DFT results

Crystal, Case, Method, Remark, "Electron affinity from the bulk CBM, averaged over both surfaces [eV]"
a free-standing (100) film of 6 cation layers cut from monoclinic (P21/c) Hf0.5Zr0.5O2, "Hf and Zr in alternate planes, in-plane lattice relaxed, with areas as cut, bare", r²SCAN+rVV10, not checked against measurements; the k-mesh can miss a band edge, 3.58
free-standing (001) slab of tetragonal (P42/nmc) ZrO₂ with 2 cation layers, "indexed on a 3.6 × 3.6 × 5.2 Å cell, in-plane lattice relaxed, with areas as cut, bare", r²SCAN+rVV10, not checked against measurements; the k-mesh can miss a band edge, 3.32